Computed values

H7 Sc4 (space group P-43m) by DFT (r2SCAN) → formation energy per atom -0.7 eV/atom
Cu2 Sn2 Sr1 (space group C2/m) by DFT (r2SCAN) → formation energy per atom -0.4 eV/atom
YMgTl2 (space group Fm-3m) by DFT (PBE) → formation energy per atom -0.2 eV/atom
Nb2SeS3 (space group P-3m1) by DFT (PBEsol) → formation energy per atom -1.0 eV/atom
Ca1 Cl2 Hg1 O1 (space group P2_1/m) by r²SCAN+rVV10 → formation energy per atom -1.9 eV/atom
B1 Ba1 C7 (space group P-6m2) by DFT (r2SCAN) → formation energy per atom -0.2 eV/atom
Li3GeS3 (space group R-3) by r²SCAN+rVV10 → formation energy per atom -1.1 eV/atom
Co2 Ge4 Lu1 Nb1 (space group Immm) by DFT (r2SCAN) → formation energy per atom -0.4 eV/atom
Bi3 Sc2 Zr3 (space group P6_3/mcm) by DFT (PBE) → formation energy per atom -0.4 eV/atom
Nb1 O6 Ti1 Y1 (space group P2_1/m) by DFT (r2SCAN) → formation energy per atom -3.4 eV/atom
Li2AlBS4 (space group I-4) by r²SCANh → formation energy per atom -1.2 eV/atom
RhCu7Be8 (space group Pm-3m) by DFT (r2SCAN) → formation energy per atom -0.2 eV/atom
CsCuS (space group Cmcm) by hybrid DFT (HSE06) → formation energy per atom -0.9 eV/atom
Pb1 Sb2 Sr1 (space group P4/mmm) by DFT (PBEsol) → formation energy per atom -0.5 eV/atom
BaAl2Si2O8 (space group R-3) by DFT (r2SCAN) → formation energy per atom -3.2 eV/atom [measured: BaAl2Si2O8 (phase not stated): formation enthalpy = -4222.1 kJ/mol (298 K)]
F6 Mn2 Ni1 (space group R3) by PBE+U → formation energy per atom -2.8 eV/atom